First-principles data

amorphous In-Ga mixed oxide with a molar In-to-Ga ratio of 1:2, Ga atom (bonded to 4 O; 2.42 Å from the defect) at interstitial H (charge +1; as a hydroxyl; nearest metals Ga at 2.4 Å, Ga at 2.4 Å, Ga at 3.0 Å, Ga at 3.1 Å and In at 3.4 Å) by DFT-r2SCAN (remark: such values missed their lab check; a learned potential made the glass) → nuclear quadrupole coupling constant C_Q of ⁷¹Ga 19.0 MHz, EFG asymmetry parameter η 0.26
Si dangling bond (backed by three O) with added S near the interface of SiO2 on Si0.75Ge0.25(110) strained to Si, within non-crystalline SiO2, 4.3 Å from interface no. 2 by TASK (remark: one site in one model; one charge is only metastable; a lower structure may be missing; the same calculation in HSE06 missed its lab check) → trap energy ET − EV for the 0/-1 transition, with respect to the Si0.75Ge0.25 valence band -0.13 eV